{"formula": "amorphous Ga-Zn oxide (Ga:Zn = 2:1)", "case": "Ga atom (bonded to 4 O at 1.82 to 1.96 Å), defect-free, quenched sample 3", "xc": "LAK on r2SCAN geometries", "remark": "such values missed their lab check; a learned potential made the glass", "C_Q(⁷¹Ga) [MHz]": 18.1}
{"formula": "hydrogen interstitial (H_i) in amorphous In-Hf oxide with In:Hf = 5:1", "case": "155-atom supercell, sample 5", "xc": "HSE06 (relaxed in HSE06) + transition-state theory with r2SCAN prefactors", "remark": "a learned potential made the glass; the activation energy is too high, to judge by measurements on In-Ga-Zn oxides", "activation energy of the defect diffusion coefficient, charge +1, 100–400 °C [eV]": 1.03, "log10 D0 (cm²/s), q = +1, 100–400 °C": -1.4}
{"formula": "bilayer of ZrSSe (Se-Zr-S from the bottom) on ZrSSe (S-Zr-Se from the bottom) midway between AbC AbC and AbC BcA stacking", "case": "sites labeled bottom to top, uppercase for anions and lowercase for cations", "xc": "rev-vdW-DF2", "remark": "not checked against measurements; sensitive to the choice of valence shells", "energy difference ΔE from the AbC AbC configuration [meV per unit cell]": 34.10, "van der Waals gap (distance between facing atomic planes) [angstrom]": 3.162}
{"formula": "first transition state in the aqueous cleavage of the Ge-Ge bond of GeH2(GeH3)-GeH3 (a cluster model of germanium) by HF2⁻", "case": "no further explicit waters, etchant at 1 mol/L, direct path with no adduct; at this point: Ge-F forms and Ge-Ge breaks", "xc": "ωB97M-V/SMD//B3LYP-D4", "Ge-Ge Wiberg bond order (bond to the leaving group)": 0.54, "IAO-derived charge of the germanium center [e]": 0.52, "IAO charge q(Ge) of the leaving atom [e]": -0.16, "Ge-F Wiberg bond order (forming bond)": 0.36}
{"formula": "gaseous Ru(OH)(SH)F4", "xc": "ωB97M-V//ωB97X-D3(BJ)", "remark": "spin-contaminated", "spin multiplicity of the ground state": 3}
{"formula": "hydroxylated (111) surface of bixbyite-type Y₂O₃ with a bridging OH coverage of 3.1 nm⁻²", "case": "Cl atom (bonded to 3 Y of the surface) of reacted HfCl4 (split into Cl3Hf (on O and Y) and Cl (on Y)), surface coverage 0.52 nm⁻²", "xc": "PBEsol ΔSCF on r2SCAN+rVV10 geometries", "remark": "its lab check passed, but had no case like this; other products may be lower", "Cl 2p3/2 core-level binding energy (CLBE, from the surface's pre-adsorption vacuum level, aligned to one measured peak) [eV]": 202.09}
{"formula": "monoclinic (P21/c) ZrO2 with Al on 6.25% of the cation sites and compensating vacancies on 1.56% of the O sites, with the dopants filling adjacent cation planes in turn, normal to the polar phase's c axis", "case": "stress-free, Zr30Al2O63 cell", "xc": "DFT-HSE06", "remark": "not checked against measurements", "pseudocubic short-axis length [angstrom]": 5.139, "pseudocubic lattice parameter bpc, with apc ≤ bpc ≤ cpc [angstrom]": 5.167, "longest pseudocubic lattice constant [angstrom]": 5.326}
{"formula": "near-interface oxygen vacancy in a-La₂O₃/a-SiO₂", "case": "at a depth of 0.3 Å in amorphous SiO₂ from interface 1, with 2 La and 1 Si nearest neighbors", "xc": "DFT-r2SCAN", "remark": "one site in one model; shallow levels aren't counted", "lowest-formation-energy charge state with the Fermi level at the valence band edge of amorphous La₂O₃ [e]": 2, "charge state of lowest formation energy at the conduction band minimum of amorphous La₂O₃ [e]": 0.00}
{"formula": "Rh(100) with adsorbed CH₃", "xc": "detailed balance with unit sticking on optB88-vdW//rev-vdW-DF2", "remark": "the same calculation in rev-vdW-DF2 missed its lab check on binding energies", "log10 k_des (s⁻¹) at 200 °C": -5.6, "log10 k_des (s⁻¹) at 300 °C": -1.8, "log10 k_des (s⁻¹) at 400 °C": 0.8}
{"formula": "HfI₄···HN(CH₃)₂ reactant complex on the gas-phase protonolysis pathway to Hf(N(CH₃)₂)I3 + HI", "case": "in the singlet electronic state", "xc": "ωB97X-D3(BJ)", "ΔS with respect to the free reactants at 298 K and 1 bar [J/(mol K)]": -161.8, "Hirshfeld charge of the first reactant fragment [e]": -0.19}
{"formula": "amorphous InGaZnO4 with 6.9 OH per nm²", "case": "C atom (in C3H10NOSn; bonded to 3 H and Sn) of the adsorbed product of the step O-SnMe(NMe2)2* + H2O → O-SnMe(NMe2)(OH)* + HNMe2 (earlier: SnMe(NMe2)3 binds at O-H and loses NMe2 as HNMe2), coverage 0.86 per nm²", "xc": "PBEsol ΔSCF on r2SCAN+rVV10 geometries", "remark": "not checked against measurements; one small patch, and a learned potential made the glass; the surface is metastable, as it has a lower form; the product may have lower forms", "core-level C 1s binding-energy shift (relative to C bonded to 3 H and Sn in gaseous SnMe(NMe2)3) [eV]": -0.30}
{"formula": "single-layer CdCl₂ stacked on single-layer GaSe in the parallel AbbA BcA arrangement", "case": "stacking sequence read from the bottom up, capital letters denote anions, lattice-matched by strain", "xc": "rev-vdW-DF2", "remark": "not checked against measurements", "VB edge position relative to E_vac on the upper side [eV]": -5.933, "conduction band minimum relative to the top vacuum level [eV]": -4.372}
{"formula": "interstitial-type H defect near the boundary of non-crystalline HfO₂ on non-crystalline Al₂O₃", "case": "1.0 Å deep in amorphous Al₂O₃ measured from interface 1, site bonded to 1 O for charge +1 and to 1 Al + 1 Hf for charge -1, Fermi level at the VBM of amorphous HfO₂, H₂ molecules as reservoir", "xc": "DFT-HSE06", "remark": "one site in one model; the H stays a proton, with its electrons on the stack's own atoms; not checked against measurements", "defect formation energy in charge state 0 [eV]": 1.91}
{"formula": "wurtzite gallium(III) nitride", "case": "B-B pair (BGa–BGa), charge +1, C1 symmetry, local vibrational mode: the 12th highest of 13 found about its light atoms, in a phonon gap", "xc": "DFT-r2SCAN", "remark": "further local modes may be missing", "fractional contribution to the kinetic energy of the mode from one nitrogen atom located 1.53 Å from the defect boron": 0.24, "fraction of the mode's kinetic energy on the defect B atom that is closer to its nearest N": 0.20, "mode kinetic energy fraction on N at 1.52 Å from the defect B atom (higher value of 2 such neighbors)": 0.18, "KE(N)/KE(mode) for N at 1.52 Å from defect B (lower ratio of 2 such atoms)": 0.17}
{"formula": "3C-carborundum", "sg": "F4̄3m, cubic", "case": "Rh-on-Si substitution (RhSi), defect charge of +1", "xc": "r2SCAN + T-matrix", "remark": "not checked against measurements; the defect's scattering is probably a little low; a charged defect's resonance can depend on the cell's size", "lowest phonon scattering resonance frequency (sharp or broad) from phase-shift analysis [THz]": 4.6}
{"formula": "CuCl bulk", "sg": "F-43m", "case": "etch reaction CuCl(s) + PMe3(g) → CuCl(PMe3)(g)", "xc": "ωB97M-V//r2SCAN+rVV10", "remark": "only r2SCAN+rVV10 has a lab check's verdict", "overall reaction energy per atom removed [eV]": 0.12}